Calculated properties

Within BEEF-vdW, IrSi4O10 in P4/ncc is found to have a net magnetic moment μ of 0.20 Bohr magnetons per atom. B2F3I3 in P-6 (at 1 GPa) was studied in GW (G0W0@PBEsol), where its computed energy gap equals 4.58 eV. Within WC, cubic PtFe₄Hf in F-43m (spins tetrahedral) is found to have a net magnetic moment μ of 0.00 Bohr magnetons per atom. rhombohedral VNb₃C₃ in R3m was studied in WC, where its computed energy gap equals 0.00 eV.